Calculated properties

Within PBE0-D3(BJ)//ωB97X-D3(BJ), the reactant complex of the gas-phase ligand exchange NbH3Cl2 + BH3 → NbH4Cl + BH2Cl (singlet) (remark: not checked against measurements) is found to have a 298 K enthalpy referenced to the isolated reactants of -190.0 kJ/mol. An O atom (bonded to 3 Ga; 3.24 Å from the defect) at an O vacancy with one H 2.8 Å away (charge -1; as H on metal; the missing O was bonded to 2 Ga and 1 Zn; the metals nearest to the vacant site are Ga at 1.5 Å, Zn at 1.9 Å, Ga at 2.1 Å, Zn at 3.3 Å and Ga at 3.4 Å) in amorphous Ga-Zn-O with Ga:Zn = 1:1 was studied in r²SCAN (remark: not checked against measurements; a learned potential made the glass; metals trap two of the electrons; without the cell's charged background, about 0.2 eV higher per unit of positive charge; with the core hole its sign may differ), where its initial-state chemical shift of the O 1s binding energy from its mean in the defect-free film equals 0.10 eV and its initial-state oxygen 1s core-electron binding energy minus that of the same atom without the defect equals -0.15 eV. Within HSE06 on r2SCAN geometries, an O atom (bonded to 2 In and 1 Ga; 3.01 Å from the defect) at an O vacancy (charge +2; the missing O was bonded to 2 In and 1 Ga; nearest metals In at 1.6 Å, Ga at 2.6 Å, In at 2.6 Å, Ga at 3.1 Å and Ga at 3.6 Å) in amorphous In-Ga-O with In:Ga = 1:2 (remark: such values missed their lab check; a learned potential made the glass; includes a lasting rearrangement of the glass) is found to have an oxygen-17 quadrupolar coupling C_Q of 6.63 MHz. A Cr-on-Ti substitution (Cr_Ti) in rutile TiO2 in P42/mnm, no. 136 (charge 0, spin 1, about C2 symmetry, nucleus: O with 2 Ti at 1.90 to 1.91 Å and 1 Cr at 2.08 Å, 2.08 Å from the atom with the most spin) was studied in r2SCAN on HSE06 geometries, where its ¹⁷O quadrupolar coupling constant C_Q equals -2.14 MHz and its Voronoi spin population of the atom equals -0.005 electrons. The Si-Cd pair (Si_In–Cd_In) in ZB InP (charge 0, Cs symmetry, local vibrational mode: the 8th highest of 8 found about its light atoms, in a phonon gap) was studied in r²SCAN (remark: its lab check passed, but had no case like this; further local modes may be missing), where its harmonic vibrational wavenumber equals 201 cm-1 and its ω_harm (defect ²⁸Si → ³⁰Si) equals 200 cm-1. Within DD-PBE0 on HSE06 geometries, a substitutional Mg impurity (Mg_Ge) in diamond-cubic Ge in Fd-3m, no. 227 (at the measured lattice, charge -1, spin 1/2, about Cs symmetry, nucleus: Ge with 3 Ge at 2.42 to 2.44 Å and 1 Mg at 2.51 Å, 4.17 Å from the atom with the most spin, mean of 2 alike) (remark: not fully relaxed; probably depends on the cell's size; sensitive to the k-mesh; the isotropic part lacks core polarization) is found to have an isotropic component of the germanium-73 hyperfine tensor of -3.86 MHz and a ⁷³Ge anisotropic hf coupling A_aniso (A∥ = A_iso + 2A_aniso) of -1.74 MHz. A Ga atom (bonded to 5 O; 3.94 Å from the defect) at interstitial H (charge +1; as a hydroxyl; nearest metals Ga at 2.3 Å, Zn at 2.3 Å, Ga at 2.7 Å, Ga at 3.0 Å and Ga at 3.6 Å) in amorphous Ga-Zn-O with Ga:Zn = 5:1 was studied in HSE06 on r2SCAN geometries (remark: such values missed their lab check; a learned potential made the glass), where its C_Q (e²qQ/h) of ⁷¹Ga equals -18.0 MHz. The reaction HF(g) → F(surface) + 1/2 H2(g) on clean Rh(111) surface after uptake of 16.1 F atoms/nm² (in-plane supercell area: 0.75 nm2) was studied in r2SCAN+rVV10 (remark: this method missed its lab check; a rebuilt layer, which a real surface needn't reach; r2SCAN+rVV10's magnetism here may be an artefact), where its integral reaction energy at this coverage, averaged from zero coverage equals 0.35 eV. A C atom (in C8H19HfN2O2; bonded to 2 O and C) of the adsorbed product of the step O-Hf(NEtMe)3* + AcOH → O-Hf(NEtMe)2(OAc)* + HNEtMe (earlier: Hf(NEtMe)4 binds at O-H and loses NEtMe as HNEtMe) on (101)-oriented α-cristobalite SiO2 with a single-silanol surface concentration of 4.9 × 10¹⁴ cm⁻² (θ = 0.61 nm⁻²) was studied in HSE06 ΔSCF on r2SCAN+rVV10 geometries (remark: not checked against measurements; the product may have lower forms; less sure, as electrons probably drifted into a level that the hole pulls down), where its ΔBE(C 1s) vs. C bonded to 2 O and C in AcOH(g) equals -1.05 eV. An H atom (neighbours In at 1.76 Å (which has 4 O); nearest O at 2.73 and 2.87 Å) at an O vacancy holding one H (charge -1; as H on metal; the missing O was bonded to 1 In, 1 Ga and 2 Zn; nearest metals Ga at 1.7 Å, Zn at 1.9 Å, Zn at 1.9 Å, In at 2.6 Å and Ga at 3.2 Å) in a-In–Ga–Zn–O with cation ratio In:Ga:Zn = 4:2:3 was studied in r²SCAN (remark: such values missed their lab check, which had only other elements; a learned potential made the glass; metals trap two of the electrons, and in HSE06 such forms are almost never as stable as charge +1), where its ²H NMR quadrupolar coupling parameter C_Q equals 0.058 MHz and its EFG asymmetry parameter η equals 0.12. interstitial O near the SiO2/4H-SiC interfaces on both polar faces (0.7 Å into the amorphous SiO2 from interface 1, the Si face, (0001), of 4H-SiC against SiO2, bonded to 1 C + 1 Si at charge +2, bonded to 1 Si at charge -2, Fermi level at the VBM of 4H-SiC, against O2 molecules) was studied in HISS (remark: one site in one model; not checked against measurements), where its defect formation energy in charge state +2 equals -5.45 eV, its defect formation energy in charge state +1 equals -4.57 eV, its defect formation energy in charge state 0 equals -3.74 eV, its defect formation energy in charge state -1 equals 0.51 eV and its defect formation energy in charge state -2 equals 4.34 eV. Within TASK on r2SCAN geometries, Zr-substituted anatase TiO2 (I41/amd) ([Zr] = 4.6×10²⁰ cm⁻³, 1.56% of Ti sites) (periodic charge-neutral doping, pristine r2SCAN lattice constants, SOC not included) (remark: not checked against measurements) is found to have a CB velocity ratio (doped/undoped, corrected for zone folding, at the E_F expected for 1 e⁻ per dopant) of 1, a retained spectral weight (unfolded conduction band, at the level for 1 electron/dopant) of 98 %, a relative Zr weight in conduction-band states at the one-electron-per-dopant filling level of 0.2 % and a projection of the pristine host conduction band onto the atom the dopant replaces, at the Fermi energy assuming one electron per dopant of 1.5 %. Au on Ga's site in zinc-blende GaP in F-43m (charge -1, spin 1/2, about Cs symmetry, nucleus: Ga with 4 P at 2.35 to 2.38 Å, 5.87 Å from the atom with the most spin, mean of 2 alike) was studied in r2SCAN on HSE06 geometries (remark: the isotropic part lacks core polarization; in a test radical the isotropic part was over 25% off the all-electron value), where its ⁶⁹Ga isotropic hyperfine coupling equals 35.6 MHz and its axial hyperfine coupling constant b of ⁶⁹Ga (with A∥ = a + 2b) equals 5.50 MHz. Within r2SCAN+rVV10, lone In adatom on a suspended 1H-MoS2 sheet, one layer thick, strained 2% in biaxial tension, with two nearest S vacancies on opposite surfaces (at the first-order saddle point of the penetration path) is found to have a distance from the sheet's mid-plane of 1.34 Å, a Bader charge on the In atom of 0.36 e, a site-projected moment of In (Hirshfeld scheme) of 0.00 μ_B, a net spin moment of 1 μ_B, a shortest In–Mo interatomic distance of 2.66 Å and a deformation energy of the sheet of 3.35 eV. the aqueous reaction HF + Ge(OH)3(NHGeF3) → GeF4 + Ge(OH)3(NH2) (undissociated molecules at 1 mol/L in pure water, no explicit solvent) was studied in DLPNO-CCSD(T)/CBS//B3LYP-D4 plus ωB97M-V/SMD solvation (remark: checked against only a few measurements; the continuum hydrates HF too weakly), where its ΔG_rxn at 25 °C equals 1.5 kJ/mol. The I adatom on the (100) surface of cubic Cu in Fm-3m, no. 225 (unreconstructed vicinal (9 -1 1), [011] step edges, 11.4 Å wide terraces, linear coverage of one I per 7.6 Å of step, step site with Cu neighbours 2 terrace, 1 edge, 2 foot) was studied in PBEsol, where its vertical distance above the unrelaxed step edge equals 0.36 Å, its in-plane offset Δx from the unrelaxed step edge in the step-down direction equals 2.70 Å and its d_min(I-Cu) equals 2.71 Å.